According to r2SCAN meta-GGA, the (11-22) surface plane of Y7Ga16Pb intermetallic (P6/mmm) has a surface energy of 1.13 J/m2.
At the r²SCAN+rVV10 level, the (11-24) surface of NiAs-type MgTe (P63/mmc) shows a surface energy of 0.54 J/m2.